Computed values

With MACE-MPA-0 (machine-learned potential), we obtain for KNa2LiO2 [I4mm] (remark: doubtful: the cell is unstable against strain in DFT) an elastic constant C11 of 54.87 GPa, an elastic constant C12 of 3.36 GPa, an elastic constant C13 of 21.36 GPa, an elastic constant C33 of 54.96 GPa and an elastic constant C44 of -5.99 GPa.
Calculations on Ga4PAs3 [Amm2] with SevenNet-0 (machine-learned potential) yield an energy of formation of -0.4 eV/atom.
Calculations on HfZrO4 [P4/mmm] with HSE06@PBE yield a calculated band gap of 5.3 eV.
With rev-vdW-DF2, we obtain for AlB3N2P2 [Pmm2] an energy of formation of -0.3 eV/atom.
Calculations on GeSi3O8 [P-4] with DFT (PBEsol) (remark: doubtful) yield a hole mass (harmonic mean over directions) of 5.545 m_e.
Experimentally, Mg0.5Zn0.5O (alloy) has a band gap of 4.5 eV (film). With DFT-LDA, we obtain for MgZnO2 [P3m1] a calculated band gap of 1.8 eV.
With rev-vdW-DF2, we obtain for 1T-HfSe2 a lowest optical phonon at the zone centre (negative if imaginary) of 94.62 cm⁻¹.
Calculations on CaSrTi2O6 [Amm2] (-2% biaxial strain in the (001) plane) with DFT (r2SCAN) yield a mean electron mass of 0.66 m_e.
Calculations on GdNiIrGe2 [P4/nmm] with PBE+U yield a lattice constant a of 4.262 Å and a lattice constant c of 9.707 Å.
With DFT (PBEsol), we obtain for Ga3As2Sb [P3m1] a volume of 25 Å³/atom.
With DFT-LDA, we obtain for GeSSe [P3m1] (+2% uniaxial strain along [11-20]) a density of states within about 0.2 eV of the Fermi level of 0.213 states/eV per atom, an energy relative to the unstrained cell of 2.403 meV/atom and a uniaxial stress, positive in tension of 1.903 GPa.
Calculations on WHfIr2O8 [Pmmm] with MACE-MPA-0 (machine-learned potential) (remark: without LO-TO splitting) yield a top optical phonon of 719 cm-1.
With DFT (PBE), we obtain for CaHfNP [R3m] a density of states within about 0.2 eV of the Fermi level of 0.157 states/eV per atom and a mean Fermi velocity of 5.520 10⁵ m/s.
Calculations on HfPtSe4 [P2/m] (+1.5% uniaxial strain along [001]) with GW (G0W0@PBE) yield a calculated smallest direct gap of 1.086 eV.
With PET-MAD-S 1.6 (machine-learned potential), we obtain for InBSb2 [P-4m2] an energy of formation of 0.3 eV/atom.
Calculations on HgMn3Te4 [P-3m1] with DFT (PBEsol) yield a net moment of 1.3 μB/atom.